First-principles data

r²SCAN+rVV10 predicts that a free-standing (100) film of 8 cation layers cut from tetragonal (P42/nmc) Hf0.5Zr0.5O2 (indexed on a 3.6 × 3.6 × 5.2 Å cell, Hf and Zr in alternate planes, with 3 NH3 taken up on each face per 37 Å² cell) (remark: not checked against measurements; the bare film is only metastable) has an energy change from the bare film (per NH3 taken up, negative if favorable) of -1.197 eV. r²SCAN on r²SCAN+rVV10 geometries gives an unsupported (001) nanosheet comprising 6 cationic layers of t-HfO2 (P42/nmc) (2 adsorbed HCl per face per 25 Å² surface unit cell, indices based on a 3.6 × 3.6 × 5.2 Å unit cell) (remark: not checked against measurements; the bare film is only metastable) an energy change from the bare film (per HCl taken up, negative if favorable) of -1.279 eV. one-shot HSE06 on r²SCAN+rVV10 orbitals and geometries gives a Pca2_1 ZrO2 (101) slab in vacuum (8 cation layers) (P ∥ c, 1 × (3 O → 2 N) on each face per 37 Å² cell, ± faces defined by the as-cut P) (remark: not checked against measurements; the film left that phase as it relaxed, and what it became depends on the search; the bare film is only metastable) an energy change from the bare film (per 3 O replaced by 2 N, taking up NH3 and giving off H2O, negative if favorable) of 3.459 eV.